Calculated properties

crystal; space group; system; functional; remark; surface energy [J/m2]; observed
(0001) α-Co surface; P6_3/mmc, No. 194; 13.9 Å film; PBE; doubtful: it includes the strain energy of another functional's geometry; 2.14; Co (β (HCP), P63/mmc): mean surface energy 2.1 J/m²
(010) YKC4 surface; C2/m, No. 12; 5.8 Å film; LDA; doubtful: it includes the strain energy of another functional's geometry; 0.89; -
MgZn3S3Se; R3m; (11-20) surface, 3.9 Å film; PBE; -; 0.31; -
(11-20) Hg2Cd2S3Se surface; P3m1, No. 156; 4.3 Å film; PBE; -; 0.16; -